{"formula": "Na2NbSbO6", "sg": "No. 14", "xc": "r2SCAN", "E_f [eV atom⁻¹]": -2.25}
{"formula": "Hf8Al2Bi2N5", "sg": "No. 164", "xc": "r2SCAN", "E_f [eV atom⁻¹]": -1.21}
{"formula": "Ti3Au4N2", "sg": "No. 164", "xc": "r2SCAN", "E_f [eV atom⁻¹]": -0.99}
{"formula": "Tc2AlSi", "sg": "Fm-3m", "xc": "r2SCAN", "E_f [eV atom⁻¹]": -0.36}